DFT results

According to DFT (PBEsol), GaScP$_2$O$_8$ (space group P-4, tetragonal) (remark: doubtful: the cell and its end members may not have kept one structure) has an excess enthalpy over a mechanical mixture of I-4 ScPO$_4$ and I-4 GaPO$_4$ of 14.10 meV/atom.